With r²SCAN+D3(BJ)+SOC, we obtain for a (100) film of Te (about 11 Å thick, with Se for the outermost Te) a vacuum work function of 5.09 eV.
Calculations on cadmium on the zinc site in MgZnSe2 in P3m1, trigonal (1 in 9) with DFT (PBEsol) yield a substitution energy of 0.12 eV.